RbFeZnAs2 (I-4m2)
functional: DFT-HSE06
volume: 24.5 Å³/atom

CsXeF<sub>7</sub> (P2<sub>1</sub>3)
functional: DFT-r2SCAN
volume: 17.2 Å³/atom

Li<sub>3</sub>MgPt<sub>2</sub>Ge<sub>2</sub> (R3m)
functional: DFT-r2SCAN
volume: 14.2 Å³/atom

Bi<sub>2</sub>BrCl (Cm)
functional: optB86b-vdW
volume: 33.3 Å³/atom